Calculated properties

CaPb(BO3)2 in R-3 by HSE06 -> theoretical E_gap 3.63 eV
LaPr3Ga4O12 in Pm by HSE06 (remark: 4f levels left out) -> theoretical E_gap 5.45 eV
EuCu11SiO4(PO4)3 in Cm by r2SCANh -> theoretical E_gap 0.73 eV
ThMo6Te8 in R-3 by HSE06 -> theoretical E_gap 0.77 eV
Na3BiSe4 in I-43m by HSE06 -> theoretical E_gap 0.76 eV
CaHgSn2(SO4)6 in R3 by r2SCANh -> theoretical E_gap 4.37 eV
LiNi4Zn4GaGe2 in Imma by r2SCAN+rVV10 -> theoretical E_gap 0.00 eV
Y3IrO6 in P21/c by HSE06 -> theoretical E_gap 3.74 eV